DFT results

At the PBEsol level, Li₂MgSnSe₃S in Pc, #7 shows a me* of 0.31 mₑ. According to PBEsol, Cs₄Co₂Se₃SF₂ in Cm, #8 (remark: doubtful) has a me* of 2.15 mₑ. According to PBEsol, MgCd₂SSe₂ in Cmc2₁, #36 has a me* of 0.14 mₑ. According to v2-sregTM, Pb₂Bi₂S₅ in P3̄m1, #164 has a me* of 0.25 mₑ. According to TASK, zircon-type YVO₄ has a me* of 1.32 mₑ. According to HSEsol, a free-standing 2D crystal of GdSI in Pmmn, #59 (2 layers) has a me* of 0.54 mₑ. According to r²SCAN, Y₃ScIn₂N₆ in Pmmm, #47 has a me* of 0.21 mₑ. According to r²SCAN+D3(BJ)-ATM, BaAgF5 in P-1 (remark: doubtful) has a me* of 3.79 mₑ.